[DD-r²SCAN] monoclinic HfO2 (P21/c), Rh on Hf's site, net spin 1 μB at charge -4 and 0 μB at charge -5 (remark: one charge is never the lowest (negative U); the host also self-traps holes; such values missed their lab check): vertical emission energy for radiative hole capture at charge state -5 = 4.54 eV